DFT results

With r2SCAN, we obtain for Zn on the Al site (site 2 of 2) in AlGaInSb3 in Pm (site fraction 1/4) an energy of substitution of 0.53 eV.
Calculations on Ga on the Zn site in AgCuGeTe4Zn in I-4 (site fraction 1/5) with vdW-DF2 (remark: doubtful: it includes the strain energy of another functional's geometry) yield an energy of substitution of 0.05 eV.
With PBEsol, we obtain for Zr on the Cd site in stannite-type CdCu2SnTe4 (site fraction 1/4) (remark: doubtful) an energy of substitution of -0.17 eV.
With PBEsol, we obtain for Ta on the Ti site in Ge6MoTi2 in C222 (site fraction 1/8) an energy of substitution of 0.66 eV.
With MACE-MPA-0 (machine-learned potential), we obtain for Sn on the Bi site in BiSe4Te in P-1 (site fraction 1/6) (remark: doubtful: it includes the strain energy of another functional's geometry) an energy of substitution of -0.47 eV.
With PET-MAD-S 1.6 (machine-learned potential), we obtain for Sn on the Bi site (site 1 of 3) in Bi5La6Sb in C2/m (site fraction 1/15) an energy of substitution of 1.30 eV.
With r2SCAN, we obtain for Sb substituting for Sn in SrSnGeO5 in C2/c (1 in 4) an energy of substitution of 2.26 eV.
With PBEsol, we obtain for Pd on the Si site (site 2 of 4) in O2Si in P1 (site fraction 1/8) an energy of substitution of 10.45 eV.